Ti_Al substitutional defect at the Σ7 (321)[$\bar{1}$11] symmetric tilt GB in NiAl (CsCl type), A = 0.92 nm² per solute by RPBE (remark: not checked against measurements) → segregation energy from a substitutional site in bulk NiAl (negative if bound) (most stable site) -0.28 eV